Simulation summary

We ran PBEsol on HSE06 geometries on a Si dangling bond (backed by three O) with added F (charge 0; 5.6 Å into the amorphous SiO2 from the interface; nearest its centre are F at 0.8 Å, Si at 0.8 Å and O at 2.0 Å) in a stack of nitrided SiO₂ film on the Si(001) substrate (remark: atoms' shifts narrowly missed their lab check; one small model of the interface) and found that its defect-induced Si 2p core-level binding-energy shift without final-state effects, for an individual atom 0.8 Å from the defect centre is 0.74 eV, its average initial-state O 1s BE shift due to the defect for 3 atoms 2.0 Å from its center is 0.21 eV, its defect-induced Si 2p core-level binding-energy shift without final-state effects, for an individual atom 3.1 Å from the defect centre is 0.09 eV, its defect-induced Si 2p core-level binding-energy shift without final-state effects, for an individual atom 3.2 Å from the defect centre is 0.10 eV, its defect-induced O 1s core-level binding-energy shift without final-state effects, for an individual atom 3.2 Å from the defect centre is -0.08 eV and its defect-induced Si 2p core-level binding-energy shift without final-state effects, for an individual atom 3.3 Å from the defect centre is 0.10 eV.
We ran PBEsol on HSE06 geometries on a Si dangling bond (backed by three Si, a centre of the Pb family) (charge +1; 0.5 Å into the Si from the Si/SiO2 interface at the channel's upper face; nearest its centre are Si at 0.0 Å, O at 2.0 Å and Si at 2.3 Å) in a stack of HfO₂/SiO₂/Si(110) (remark: atoms' shifts narrowly missed their lab check; one small model of the interface) and found that its initial-state contribution to the defect-induced Si 2p binding-energy shift ΔE_B of an individual atom 3.3 Å from the defect center (algebraically lower of 2 distinct shifts at that distance) is 0.83 eV, its change in Si 2p binding energy on introducing the defect (initial-state model, single atom, higher in value of 2 kinds of site 3.3 Å from the defect centre) is 0.89 eV, its defect-induced O 1s core-level binding-energy shift without final-state effects, for an individual atom 3.4 Å from the defect centre is 0.46 eV, its initial-state contribution to the defect-induced O 1s binding-energy shift ΔE_B of an individual atom 3.5 Å from the defect center (algebraically lower of 2 distinct shifts at that distance) is 0.28 eV, its change in O 1s binding energy on introducing the defect (initial-state model, single atom, higher in value of 2 kinds of site 3.5 Å from the defect centre) is 0.46 eV and its initial-state contribution to the defect-induced Si 2p binding-energy shift ΔE_B of an individual atom 3.8 Å from the defect center (algebraically lower of 2 distinct shifts at that distance) is 0.11 eV.